Simulation summary

## single Pd atom adsorbed on the H-passivated Si(100)-2×1 surface with one H per dimer atom, surface reaction allowed
rev-vdW-DF2 results
remark: the same calculation in r2SCAN+rVV10 missed its lab check; an atom lies within the surface; it reacts with the surface, and a lower structure may well be missing
−E_ads, relative to the free atom (positive for stable adsorption): 3.59 eV

## single In atom adsorbed on clean RuAl(110), before reaction with the surface
PBEsol results
remark: the same calculation in r2SCAN+rVV10 missed its lab check
−E_ads, relative to the free atom (positive for stable adsorption): 3.56 eV

## single tin adatom on the (111) surface of TiN with a full monolayer of fluorine where the next nitrogen layer would be, before reaction with the surface
PBEsol results
remark: the same calculation in r2SCAN+rVV10 missed its lab check; rests on an intact structure that is metastable against reacting with the surface; the program warned about an electronic state; an idealized termination
−E_ads, relative to the free atom (positive for stable adsorption): 0.29 eV